Within r2SCAN+rVV10, C16H8Se3 in P212121 is found to have an atomic volume of 11.6 Å³/atom.
Within DFT-PBEsol, hcp Mg in P6_3/mmc, #194 is found to have a lowest Γ-point phonon frequency excluding acoustic modes (imaginary reported as negative) of 126.7 cm-1.
TaAsP in P2/c, #13 was studied in DFT-PBEsol, where its atomic volume equals 16.7 Å³/atom.
Mg3SSeTe in Imm2, #44 was studied in MACE-MPA-0 (machine-learned potential), where its lowest Γ-point phonon frequency excluding acoustic modes (imaginary reported as negative) equals 57.56 cm-1.
Within DFT-PBEsol, ordered Sn0.5Si6.5Pb in P-42m, #111 (-2.4% biaxial strain in the (001) plane) is found to have a strain-induced change in total energy of 11.20 meV per atom and an average of the two in-plane principal stresses (tension taken as positive) of -3.365 GPa.
Ag3Pt in I4/mmm, #139 was studied in DFT-HSE06, where its Debye temperature from elastic constants equals 225.7 K.
Within DFT-PBEsol, rocksalt ZnTe in Fm-3m, #225 is found to have an average DOS within approximately ±0.2 eV of the Fermi level of 0.504 states/eV per atom, an arithmetic mean of the Voigt and Reuss shear moduli of 26.13 GPa, an E_VRH of 69.14 GPa, a C11 of 119.3 GPa, a C12 of 38.06 GPa and a C44 of 19.29 GPa. In the lab, ZnTe (F-43m) shows a shear modulus of 23.5 GPa and a Young's modulus of 61 GPa (literature aggregate value).
PbBe3S4 in P-43m, #215 was studied in PBEsol+D3(BJ), where its electron effective mass m* equals 0.70 m0.
Within DFT-r2SCAN, Ga5Cu2Ti in I4/mmm, #139 (-1% biaxial strain in the (001) plane) is found to have a calculated E_gap of 0.00 eV.
Within MACE-MPA-0 (machine-learned potential), Y4CdAuZn2 in Pmm2 is found to have an atomic volume of 24.0 Å³/atom.
Within ωB97X, Cs2MoOBr5 in I4mm is found to have a largest local magnetic moment (spin contribution) of 0.928 μ_B.
Within rSCAN, SbP in C2/m, #12 is found to have an average DOS within approximately ±0.2 eV of the Fermi level of 0.209 states/eV per atom and an average Fermi velocity of 10.52 10⁵ m/s.
Within MVS, Al4Ni3Ru2Ti in P4mm, #99 is found to have a calculated E_gap of 0.00 eV.
cubic perovskite NiTlF3 (+1% biaxial strain in the (110) plane) was studied in DFT-PBEsol, where its magnetic moment per atom equals 0.00 μB/atom. As measured, unstrained NiTlF3 (6H, P63/mmc) has a saturation moment per atom of 0.084 μB (77 K).
Ba2SrY3Ag3Al3 in Imm2 was studied in SevenNet-0 (machine-learned potential), where its enthalpy of formation equals -0.15 eV per atom.
GaAg7 in Pmmm, #47 was studied in PET-OMAD-S (machine-learned potential), where its bulk modulus equals 109 GPa.
MgMoF6 in P-31c (-0.8% biaxial strain in the (0001) plane) was studied in DFT-HSE06, where its lattice parameter a equals 5.028 angstrom, its unit cell dimension c equals 9.548 angstrom, its density ρ equals 3.722 g/cm3, its ⟨d_NN⟩ equals 1.958 angstrom, its shortest F–neighbor distance in the first coordination shell equals 1.953 angstrom and its first-shell F bond distance (max.) equals 1.998 angstrom.
NiPdCo6 in Pmm2, #25 was studied in DFT-PBEsol, where its atomic volume equals 11.0 Å³/atom.
Within DFT-PBEsol, Ti4N2O5 in I4cm, #108 is found to have a lowest Γ-point phonon frequency excluding acoustic modes (imaginary reported as negative) of 98.41 cm-1, a direction-averaged optical dielectric constant of 9.748 and a directionally averaged long-wavelength refractive index of 3.122.
Within DFT-r2SCAN, Ga4CuNi5 in P4/mmm, #123 is found to have an atomic volume of 11.7 Å³/atom.
Within DFT-HSE06, a two-dimensional crystal of ordered GeS1.5Te0.5 (-0.8% biaxial strain in its plane) is found to have a vacuum work function of 5.19 eV.
Ti2FeAuCo2Al2 in P-4m2 (+1.5% biaxial strain in the (001) plane, other dimensions held) was studied in DFT-PBEsol, where its ⟨d_NN⟩ equals 2.548 angstrom, its shortest Al–neighbor distance in the first coordination shell equals 2.544 angstrom and its first-shell Al bond distance (max.) equals 2.971 angstrom.
Within DFT-r2SCAN, InCd2Ag3Ba3Ge6 in F222, #22 is found to have a first-shell In bond distance (max.) of 2.788 angstrom.
InGa3Sb3As in R3m (-1% uniaxial strain along [11-20]) was studied in DFT-HSE06, where its calculated lowest direct band-gap energy E_dir equals 0.526 eV.